Computed values

Calculations on an In atom (bonded to 5 O; 3.62 Å from the defect) at an O vacancy (charge +2; the missing O was bonded to 1 In, 1 Ga and 1 Zn; nearest metals Ga at 1.7 Å, Zn at 2.4 Å, In at 2.9 Å, Zn at 3.1 Å and In at 3.6 Å) in amorphous InGaZnO4 (cooled at 270 K/ps) with LAK on r2SCAN geometries (remark: such values missed their lab check, which had only other elements; a learned potential made the glass; the structure isn't a minimum in HSE06) yield a ¹¹⁵In NQCC (C_Q) of 341 MHz.